Formula  Functional  Interfacial energy [J m-2]
NiP3 on Si(001)  DFT-r2SCAN  0.48